Simulation summary

The (010) surface plane of Mn2TiS4 in Cm (4.8 Å thick) was studied in PBEsol, where its net magnetic moment equals 0.6 μB/atom. A 2D form of Ti2VSn2S10 in C2/m (1L nanosheet) was studied in LDA, where its net magnetic moment equals 0.1 μB/atom. ZnVO3 in P-1 was studied in r2SCAN, where its net magnetic moment equals 0.2 μB/atom. Within LDA+SOC, the (100) surface of CeRh2Ge2 in I4/mmm (8.2 Å film) is found to have a net magnetic moment of 0.1 μB/atom.